Simulation summary

We ran PW6B95-D3(BJ)//ωB97X-D3(BJ) on the bimolecular gas-phase insertion step SiH₂ + MoF₅ → Mo(SiH₂F)F₄ (remark: the same calculation in ωB97M-V missed its lab check on transition metals' reaction enthalpies) and found that its reaction enthalpy at 298 K is -288.4 kJ/mol. We ran harmonic transition-state theory on optB88-vdW//rev-vdW-DF2 on H₂(ads) → 2 H(ads) on Rh(111) with 4.0 preadsorbed Cl atoms per nm² (surface cell area 1.01 nm²) (remark: the same calculation in rev-vdW-DF2 missed its lab check on clean surfaces' barriers) and found that its log10 of the backward rate constant in s⁻¹ (300 °C, per site at unit coverages) is 11.1 and its log10 of the reaction probability per collision from the gas (300 °C, if the layer doesn't block it) is -0.2.